Compound	Symmetry	Method	Result
TiV₅Pd₂	P4̄m2	r²SCAN	V/N 14.2 A^3/atom
CrPt₄CuGa₂	P4/mmm	r²SCAN	unsigned quadrupole coupling constant (QCC) of Cu 9.63 MHz; position of the highest-frequency peak in the copper NQR spectrum 4.85 MHz
Nb₂Si	I4/mcm	r²SCAN	real dielectric function ε_1(633 nm) 4.5; imaginary permittivity ε″ at 633 nm 27
InMo₆Te₆	C2/m	r2SCAN+rVV10	average Bader charge of In 0.60 e; average Bader charge of Mo 0.47 e; average Bader charge of Te -0.57 e
CsGdMnTe3	Cmcm	HSE06	calculated band gap E_g 2.22 eV
V₁₃Mo₃	Amm2	r²SCAN	Bader volume averaged over V sites 12.6 Å³; Bader volume averaged over Mo sites 18.2 Å³
Bi4MnSe7	C2/m	r2SCAN+rVV10 shifted to the HSE06 gap	calculated excess of the optical onset over the energy gap 0.27 eV; photon energy at which the direct absorption coefficient reaches 10 μm⁻¹ 1.86 eV; absorption coefficient at 589 nm from direct transitions 26 per μm; ideal solar cell efficiency for a 0.5 μm thick absorber with direct absorption only 26.3 %
Fr₅RbF₆	C2/m	r²SCAN	Rb–F nearest-neighbor distance 2.90 Å; Fr–F nearest-neighbor distance 3.02 Å